Calculated properties

| compound | case | theory | remark | result |
|---|---|---|---|---|
| decomposition of adsorbed Mo(N(CH3)2)4 to adsorbed Mo(CH3NCH2)(N(CH3)2)3 and adsorbed H on molybdenum (110) precovered with 11.4 oxygen atoms per square nanometer | 1.75 nm² of surface per periodic cell | harmonic transition-state theory on rev-vdW-DF2 | this method missed its lab check on clean surfaces' barriers; includes a transfer of charge that depends on the cell, and is probably overstated; an adsorbed state may be short-lived; it may split as it lands; the layer has a lower arrangement that the search missed; may be too fast, as any rise to the separated fragments isn't counted | log10(k1/s⁻¹), forward step, T = 200 °C 5.8; log10(k1/s⁻¹), forward step, T = 300 °C 6.7; log10(k1/s⁻¹), forward step, T = 400 °C 7.4 |
| CH3C(C)C(C)CH2* → CH2C(C)C(C)CH2* + H* on Ru(0001) precovered with 3.9 O/nm² | 1.02 nm² of surface per periodic cell | harmonic transition-state theory on RPBE//rev-vdW-DF2 | the layer rearranges into a higher form than its reference, and a lower one may exist | log10(k1/s⁻¹), forward step, T = 200 °C 0.9; log10(k1/s⁻¹), forward step, T = 300 °C 2.9; log10(k1/s⁻¹), forward step, T = 400 °C 4.4; base-10 logarithm of the per-site reverse rate constant in s⁻¹ at 300 °C and unit coverages 7.3 |